Calculated properties

formula, system, method, remark, result
unsupported 8-cation-layer (101) slab cleaved from ferroelectric o-ZrO₂ (Pca21), "P_s along c, 2 × (F⁻ adsorbed on the + face, F replacing O on the − face) per cell of area 37 Å²", r2SCAN+rVV10, not checked against measurements, "mean bond length of F bound to 1 cation (at the polarization's positive face) 1.92 Å; mean Bader charge of F bound to 1 cation (at the polarization's positive face) -0.71 e; avg. F bond length (F CN = 2, positive polar face) 2.20 Å; mean net Bader charge of F coordinated to 2 metal atoms at the positive polar face -0.79 e; avg. O bond length (O CN = 3, positive polar face) 2.14 Å; mean net Bader charge of O coordinated to 3 metal atoms at the positive polar face -1.32 e"
unsupported 6-cation-layer (100) slab cleaved from ferroelectric o-HfO₂ (Pca21), "c as the polar axis, uptake of 2 HF per surface in a 25 Å² cell", r2SCAN+rVV10, not checked against measurements, average bond distance of surface fluorine coordinated by 1 cation 1.98 Å; average Bader charge q(F) at surface sites with 1 nearest-neighbour cation -0.74 e; average bond length d_avg of surface F coordinated to 2 metal atoms 2.12 Å; mean QTAIM charge of surface F with 2 nearest-neighbour cations -0.77 e; average bond length d_avg of surface O coordinated to 3 metal atoms 2.12 Å; mean QTAIM charge of surface O with 3 nearest-neighbour cations -1.33 e
free-standing (1̄11) slab of monoclinic (P21/c) Hf₀.₅Zr₀.₅O₂ with 5 cation layers, "Hf and Zr alternating plane by plane, 4 surface O swapped for 2 F apiece on each side of a cell of area 44 Å²", r2SCAN+rVV10, not checked against measurements, "mean bond length of F bound to 1 cation (at the face with the lower vacuum level) 1.88 Å; mean Bader charge of F bound to 1 cation (at the face with the lower vacuum level) -0.65 e; avg. F bond length (F CN = 2, lower-E_vac side) 2.15 Å; Bader charge averaged over F sites bound to 2 cations on the face of lower vacuum level -0.73 e; avg. F bond length (F CN = 3, lower-E_vac side) 2.24 Å; Bader charge averaged over F sites bound to 3 cations on the face of lower vacuum level -0.78 e"